Computed values

| Compound | Case | Method | Remark | Quadrupole coupling C_Q of ¹¹⁵In [MHz] |
|---|---|---|---|---|
| low-density amorphous InGaZnO₄ (4.75 g/cm³) | In atom (bonded to 5 O; 3.49 Å from the defect) at an O vacancy holding one H (charge -1; as H on metal; the missing O was bonded to 2 In and 1 Ga; nearest metals Ga at 1.7 Å, In at 2.6 Å, Ga at 3.2 Å, Zn at 3.3 Å and In at 3.5 Å) | LAK on r²SCAN geometries | such values missed their lab check, which had only other elements; a learned potential made the glass; it may ionize in a larger cell; metals trap two of the electrons, and in HSE06 such forms are almost never as stable as charge +1 | -142 |